ωB97X-D3(BJ) predicts that the reactant complex of the gas-phase ligand exchange Rh(C2H4)2(acac) + AlH3 → RhH(C2H4)2 + AlH2(acac) (singlet; acac: acetylacetonate) has an entropy at 298 K and 1 bar relative to the separated reactants of -152.5 J/(mol K), a Rh-Al distance (additional bond between the two reactants) of 3.20 Å, a Rh-Al Mayer bond order (additional bond between the two reactants) of 0.18, a C-Al distance (additional bond between the two reactants) of 2.15 Å, a C-Al Mayer bond order (additional bond between the two reactants) of 0.51 and a total Hirshfeld charge on the first reactant's atoms of 0.24 e.

ωB97X-D3(BJ) gives the reactant complex of the gas-phase silylation GaF3 + SiH4 → Ga(SiH3)F2 + HF (singlet) an entropy at 298 K and 1 bar relative to the separated reactants of -107.0 J/(mol K), a Ga-H distance (additional bond between the two reactants) of 1.91 Å, a Ga-H Mayer bond order (additional bond between the two reactants) of 0.21 and a total Hirshfeld charge on the first reactant's atoms of -0.20 e.

ωB97X-D3(BJ) predicts that the reactant complex of the gas-phase reaction HfCl4 + SiH3OH → Hf(OSiH3)Cl3 + HCl (singlet; second reactant: a molecular model of a lone silanol, in its smallest model; surface modeled: silica) has an entropy at 298 K and 1 bar relative to the separated reactants of -144.7 J/(mol K) and a total Hirshfeld charge on the first reactant's atoms of -0.18 e.

ωB97X-D3(BJ) gives the reactant complex of the gas-phase insertion MoO2I2 + SiF2 → MoO2(SiF2I)I (singlet) an entropy at 298 K and 1 bar relative to the separated reactants of -163.6 J/(mol K), a Mo-F distance (additional bond between the two reactants) of 2.52 Å, a Mo-F Mayer bond order (additional bond between the two reactants) of 0.18, a O-Si distance (additional bond between the two reactants) of 2.04 Å, a O-Si Mayer bond order (additional bond between the two reactants) of 0.45 and a total Hirshfeld charge on the first reactant's atoms of 0.16 e.

ωB97X-D3(BJ) predicts that the product complex of the gas-phase ligand exchange Mo(CH2CHCH2)Cp(CO)2 + AlH3 → MoHCp(CO)2 + AlH2(CH2CHCH2) (singlet) has an entropy at 298 K and 1 bar relative to the separated reactants of -129.8 J/(mol K), a Mo-Al distance (additional bond between the two reactants) of 2.63 Å, a Mo-Al Mayer bond order (additional bond between the two reactants) of 0.47, a Mo-H distance (additional bond between the two reactants) of 1.78 Å, a Mo-H Mayer bond order (additional bond between the two reactants) of 0.48 and a total Hirshfeld charge on the first reactant's atoms of 0.00 e.

ωB97X-D3(BJ) gives the reactant complex (RC) for the ligand-exchange reaction RhCl(PF3)2 + AlH(CH3)2 → RhH(PF3)2 + Al(CH3)2Cl in the gas phase (singlet) an entropy at 298 K and 1 bar relative to the separated reactants of -192.5 J/(mol K), a Rh-Al distance (additional bond between the two reactants) of 2.60 Å, a Rh-Al Mayer bond order (additional bond between the two reactants) of 0.33, a Rh-C distance (additional bond between the two reactants) of 2.20 Å, a Rh-C Mayer bond order (additional bond between the two reactants) of 0.58 and a total Hirshfeld charge on the first reactant's atoms of 0.08 e.

ωB97X-D3(BJ) predicts that the entrance-channel complex of the gas-phase AlH(CH3)2 + Si2Cl6 → Al(SiCl3)(CH3)2 + SiHCl3 silylation (singlet) has an entropy at 298 K and 1 bar relative to the separated reactants of -157.0 J/(mol K), a Al-Cl distance (additional bond between the two reactants) of 2.51 Å, a Al-Cl Mayer bond order (additional bond between the two reactants) of 0.33 and a total Hirshfeld charge on the first reactant's atoms of -0.13 e.

ωB97X-D3(BJ) gives the reactant complex of the gas-phase oxidative addition Mo(CO)5 + H2O → MoH(OH)(CO)5 (singlet) an entropy at 298 K and 1 bar relative to the separated reactants of -123.4 J/(mol K) and a total Hirshfeld charge on the first reactant's atoms of -0.19 e.